Computed values

| formula | space group | case | functional | computed band gap Eg [eV] |
|---|---|---|---|---|
| WTi4 | C2/m, #12 | on the lattice of WMo4 | OFR2 | 0.00 |
| Ta5Rh | P4/mmm, #123 | -2% biaxial strain in the (001) plane | HSE12 | 0.00 |
| Zr2Ta2SiGe | Imma | - | HSE06 hybrid DFT | 0.00 |
| Ni2Ag2SnSb | P4mm, #99 | - | HSE06 hybrid DFT | 0.00 |